DFT results

inverse Heusler Fe2CoGe, -2% (110) biaxial strain | MACE-MPA-0 (machine-learned potential) | strain energy: 11.94 meV atom⁻¹ | average in-plane normal stress (+ tensile, − compressive): -8.421 GPa